Simulation summary

We ran PBEsol on HSE06 geometries on an O vacancy with 2 La in place of Hf and Zr beside it (charge 0; 0.8 Å into the orthorhombic Hf0.5Zr0.5O2 from the interface; nearest its centre are La at 1.8 Å, O at 1.9 Å and La at 2.1 Å) in a stack of orthorhombic Hf0.5Zr0.5O2(100) on amorphous SiO2 (remark: atoms' shifts narrowly missed their lab check; one small model of the interface; the alloy is an ordered stand-in; includes a wider rearrangement of the stack; atoms move off their sites) and found that its initial-state contribution to the defect-induced O 1s binding-energy shift of an atom 3.0 Å from the defect's center is -0.58 eV, its initial-state contribution to the defect-induced Si 2p binding-energy shift of an atom 3.0 Å from the defect's center is 0.46 eV, its defect-induced chemical shift of the oxygen 1s binding energy (initial state, one atom, lower-valued of 2 environments at 3.2 Å from the defect centre) is -0.13 eV, its defect-induced O 1s XPS binding energy shift in the initial-state approximation for the one atom of the higher-valued of 2 types located 3.2 Å from the center of the defect is 0.04 eV, its initial-state contribution to the defect-induced O 1s binding-energy shift of an atom 3.3 Å from the defect's center is -0.29 eV and its initial-state contribution to the defect-induced Hf 4f binding-energy shift of an atom 3.4 Å from the defect's center is -0.07 eV.

When an O vacancy (1.4 Å outside the electrode's outer plane; nearest its centre are W at 1.9 Å, Al at 2.0 Å and W at 2.1 Å) in a stack of amorphous Al2O3 between W(110) electrodes with 6.2 more O per nm² is calculated with PBEsol on r²SCAN geometries (remark: atoms' shifts narrowly missed their lab check; one small model of the interface; the stack has a lower, rebuilt form), the defect-induced O 1s XPS binding energy shift in the initial-state approximation for the one atom of the higher-valued of 2 types located 3.3 Å from the center of the defect is 0.05 eV, the initial-state contribution to the defect-induced O 1s binding-energy shift of an atom 3.4 Å from the defect's center is -0.03 eV, the initial-state contribution to the defect-induced Al 2p binding-energy shift of an atom 3.6 Å from the defect's center is 0.00 eV and the initial-state contribution to the defect-induced W 4f binding-energy shift of an atom 3.6 Å from the defect's center is -0.06 eV.

When an O vacancy with added 2 Cl (charge 0; 0.4 Å into the amorphous InGaZnO4 from the interface; nearest its centre are Cl at 0.9 Å, Cl at 2.4 Å and Al at 2.5 Å) in a stack of amorphous Al$_{2}$O$_{3}$ on an amorphous InGaZnO$_{4}$ substrate is calculated with PBEsol on HSE06 geometries (remark: atoms' shifts narrowly missed their lab check; one small model of the interface; includes a wider rearrangement of the stack), the initial-state contribution to the defect-induced O 1s binding-energy shift of an atom 5.0 Å from the defect's center is 0.00 eV.

When a regular Si-Si bond with added O (charge 0; 0.9 Å into the Si from the interface; nearest its centre are O at 0.3 Å, Si at 1.6 Å and Si at 1.6 Å) in a stack of Si$_{4}$O$_{5}$N$_{2}$-on-silicon system with (001) substrate orientation is calculated with PBEsol on HSE06 geometries (remark: atoms' shifts narrowly missed their lab check; one small model of the interface), the initial-state contribution to the defect-induced O 1s binding-energy shift of an atom 3.2 Å from the defect's center is -0.08 eV, the change in Si 2p binding energy on introducing the defect (initial-state model, 2-atom average at 3.4 Å from the defect centre) is 0.06 eV, the initial-state contribution to the defect-induced O 1s binding-energy shift of an atom 3.7 Å from the defect's center is 0.07 eV, the initial-state contribution to the defect-induced Si 2p binding-energy shift of an atom 3.8 Å from the defect's center is -0.05 eV, the initial-state contribution to the defect-induced Si 2p binding-energy shift of an atom 3.9 Å from the defect's center is 0.07 eV and the initial-state contribution to the defect-induced Si 2p binding-energy shift of an atom 4.0 Å from the defect's center is -0.09 eV.

We ran PBEsol on r²SCAN geometries on O on N's site (in the electrode's outer plane; nearest its centre are O at 0.0 Å, Ti at 2.0 Å and Ti at 2.2 Å) in a stack of sandwich of non-crystalline ZrO$_{2}$ between TiN(001) slabs (oxygen content raised by 5.2 atoms per nm²) (remark: atoms' shifts narrowly missed their lab check; one small model of the interface) and found that its initial-state contribution to the defect-induced O 1s binding-energy shift of an atom 2.9 Å from the defect's center is 0.04 eV, its initial-state contribution to the defect-induced O 1s binding-energy shift of an atom 3.0 Å from the defect's center is 0.03 eV and its change in N 1s binding energy on introducing the defect (initial-state model, 4-atom average at 3.0 Å from the defect centre) is 0.03 eV.

When an O vacancy with added 2 F (charge 0; 5.5 Å into the amorphous In2O3 from the interface; nearest its centre are In at 1.3 Å, F at 1.4 Å and O at 2.1 Å) in a stack of amorphous HfO$_{2}$ on an amorphous In$_{2}$O$_{3}$ substrate is calculated with PBEsol on HSE06 geometries (remark: atoms' shifts narrowly missed their lab check; one small model of the interface; includes a wider rearrangement of the stack), the initial-state contribution to the defect-induced O 1s binding-energy shift of an atom 5.8 Å from the defect's center is 0.16 eV.

When interstitial H (charge +1; 1.3 Å into the amorphous SiO2 from the interface; nearest its centre are H at 0.0 Å, O at 1.0 Å and Si at 2.3 Å) in a stack of HfO$_{2}$ (monoclinic, (001) orientation) on SiO$_{2}$ (amorphous) is calculated with PBEsol on HSE06 geometries (remark: atoms' shifts narrowly missed their lab check; one small model of the interface), the defect-induced O 1s BE shift without final-state effects (one atom 3.3 Å from the defect center, 3rd highest signed value of the 3 site types there) is 0.24 eV, the initial-state O 1s core-electron binding energy shift (ΔCEBE) induced by the defect on one atom lying 3.3 Å from its centre, the 2nd of 3 classes at that radius from highest to lowest value is 0.30 eV, the defect-induced O 1s core-level binding energy shift (initial-state approximation, single atom at 3.3 Å from the defect centre, highest-valued of 3 groups there) is 0.42 eV, the initial-state contribution to the defect-induced O 1s binding-energy shift of an atom 3.4 Å from the defect's center is 0.66 eV, the defect-induced chemical shift of the oxygen 1s binding energy (initial state, one atom, lower-valued of 2 environments at 3.7 Å from the defect centre) is 0.31 eV and the defect-induced O 1s XPS binding energy shift in the initial-state approximation for the one atom of the higher-valued of 2 types located 3.7 Å from the center of the defect is 0.38 eV.

When an O vacancy (charge +2; 0.4 Å into the amorphous Al2O3 from the interface; nearest its centre are O at 1.8 Å, Zn at 1.9 Å and Al at 2.4 Å) in a stack of amorphous Al$_{2}$O$_{3}$ on an amorphous In$_{3}$GaZn$_{2}$O$_{8}$ substrate is calculated with PBEsol on HSE06 geometries (remark: atoms' shifts narrowly missed their lab check; one small model of the interface; includes a wider rearrangement of the stack), the defect-induced O 1s XPS binding energy shift in the initial-state approximation for the one atom of the higher-valued of 2 types located 3.2 Å from the center of the defect is 0.56 eV, the initial-state contribution to the defect-induced In 3d binding-energy shift of an atom 3.3 Å from the defect's center is 0.23 eV, the change in O 1s binding energy on introducing the defect (initial-state model, 2-atom average at 3.3 Å from the defect centre) is 0.10 eV and the initial-state contribution to the defect-induced O 1s binding-energy shift of an atom 3.4 Å from the defect's center is 0.15 eV.

We ran PBEsol on HSE06 geometries on a Si dangling bond (backed by two Si and one O) with added OH (charge 0; 0.7 Å into the amorphous SiO2 from the Si/SiO2 interface at the channel's lower face; nearest its centre are O at 0.5 Å, H at 1.0 Å and Si at 1.3 Å) in a stack of La-doped HfO2/SiO2 on Si(001) (remark: atoms' shifts narrowly missed their lab check; one small model of the interface) and found that its initial-state contribution to the defect-induced O 1s binding-energy shift of an atom 3.8 Å from the defect's center is 0.13 eV, its initial-state contribution to the defect-induced O 1s binding-energy shift of an atom 3.9 Å from the defect's center is -0.06 eV, its change in Si 2p binding energy on introducing the defect (initial-state model, 2-atom average at 4.0 Å from the defect centre) is 0.01 eV, its initial-state contribution to the defect-induced Si 2p binding-energy shift of an atom 4.2 Å from the defect's center is -0.03 eV, its initial-state contribution to the defect-induced Si 2p binding-energy shift of an atom 4.4 Å from the defect's center is 0.08 eV and its initial-state contribution to the defect-induced Si 2p binding-energy shift of an atom 4.5 Å from the defect's center is -0.02 eV.